First-principles data

Stillinger-Weber (force field) gives Cd2Zn2Se3Te (Pmm2) a G_VRH of 29.26 GPa and an aggregate Young's modulus Y (VRH) of 75.46 GPa.
DFT (r2SCAN) predicts that AlIn3PSb3 (R3m) has a G_VRH of 26.90 GPa, an aggregate Young's modulus Y (VRH) of 68.75 GPa, a C11 of 92.80 GPa, a C12 of 34.70 GPa and a C13 of 27.69 GPa.
DFT (r2SCAN) gives cesium tin(IV) iodide (Fm-3m) a G_VRH of 5.43 GPa, an aggregate Young's modulus Y (VRH) of 13.82 GPa, a C11 of 14.71 GPa, a C12 of 7.75 GPa and a C44 of 7.32 GPa.
PET-OMat-S (machine-learned potential) predicts that Ga2PAs (P3m1) has a G_VRH of 42.69 GPa, an aggregate Young's modulus Y (VRH) of 105.4 GPa, a C11 of 129.4 GPa, a C12 of 37.88 GPa, a C13 of 30.12 GPa and a C33 of 141.7 GPa.
r2SCAN+rVV10 predicts that boron phosphide (R3m) has a G_VRH of 46.52 GPa, an aggregate Young's modulus Y (VRH) of 114.3 GPa, a C11 of 413.4 GPa, a C12 of 108.7 GPa and a C13 of -0.99 GPa. Experimentally, BP (F-43m) has a shear modulus of 136 GPa and a Young's modulus of 324 GPa.
PET-MAD-S 1.6 (machine-learned potential) gives Pd2GaSb (Pmn21) a G_VRH of 37.42 GPa and an aggregate Young's modulus Y (VRH) of 100.5 GPa.
PBE+D4 predicts that selenium (P3121) has a G_VRH of 21.23 GPa, an aggregate Young's modulus Y (VRH) of 51.47 GPa, a C11 of 40.41 GPa, a C12 of 10.20 GPa and a C13 of 26.82 GPa. When it is measured, the shear modulus is 6.6 GPa (trigonal gray, polycrystal), the Young's modulus is 23.4 GPa (hexagonal, isotropic average from single-crystal elastic constants, ultrasonics), the C11 is 18.6 GPa (trigonal, single crystal, 298 K), the C12 is 7.1 GPa (hexagonal, single crystal, 300 K) and the C13 is 26.2 GPa (hexagonal, single crystal, 300 K).
Stillinger-Weber (force field) predicts that Zn4S3Se (P3m1) has a G_VRH of 28.48 GPa, an aggregate Young's modulus Y (VRH) of 76.75 GPa, a C11 of 120.3 GPa, a C12 of 64.04 GPa, a C13 of 63.23 GPa and a C33 of 133.9 GPa.